formula  case  theory  remark  transition-state energy relative to the adsorbed state [eV]  transition-state level, with the zero of energy at the separated reactants [eV]
β-Si3N4(0001) with 6.0 OH/nm² and 6.0 NH/nm²  reaction N-H* + Hf(OtBu)4 → N-Hf(OtBu)3* + tBuOH (Hf(OtBu)4 = tetrakis(tert-butoxo)hafnium), simulation cell cross-section 1.50 nm²  r²SCAN+rVV10  this method missed its lab check on barriers; a higher saddle may lie on the way; the slab has a lower form  1.65  0.57